r²SCAN predicts that Sc7YSr4O16 (space group Pm) has a min. Sc–1NN distance of 2.069 Å and a maximum distance from Sc to its first-shell neighbors of 2.190 Å.